Simulation summary

| Crystal | Case | Theory | Remark | Result |
|---|---|---|---|---|
| alpha-GaN | germanium incorporated on the nitrogen sublattice (Ge_{N}), total spin moment of 3 μB in the +2 charge state and 2 μB in the +1 charge state, with a metastable structure in the +1 charge state | DD-r2SCAN + one-dimensional multiphonon theory with HSE06 coupling | the carrier changes its orbital on the way; such values missed their lab check badly, and real capture can be far faster | hole-capture cross section of the +1 charge state at room temperature, direct multiphonon process 6.3e-19 cm² |
| W (110), bare | full inhibitor layer of dichlorodimethylsilane (bound by SiMe2Cl2 → SiC2H6* + 2 Cl*), grafting density 2.0 molecules/nm², 1.48 nm² simulation cell | optB88-vdW//r2SCAN+rVV10 | r2SCAN+rVV10 missed its lab check on layers' densities and losses; its electronic state is in doubt | mean ΔE_rxn per molecule -2.98 eV; re-adsorption reaction energy of the least strongly bound molecule -2.86 eV |
| dissociation of adsorbed CH3CH2CH into adsorbed CH3CH2C and H on the Al/Sc-terminated Al3Sc(111) surface | - | optB88-vdW//rev-vdW-DF2 | the same calculation in rev-vdW-DF2 missed its lab check | intrinsic activation energy of the surface step, from the adsorbed reactant 1.28 eV |
| hydroxylated α-Al2O3(0001), with 15.3 bridging OH per nm² | ordered monolayer of the aminosilane C15H35NSi (O-H* + R-SiMe2(NMe2) → O-SiMe2R* + HNMe2, R = undecyl), 2.04 molecules per nm², 2 per cell | rev-vdW-DF2 | - | number of gauche defects in the tails 0 per cell; average number of bonds to the surface 1 per molecule; average distance from the adsorbate's Si to the surface O atoms it is bonded to 1.67 Å |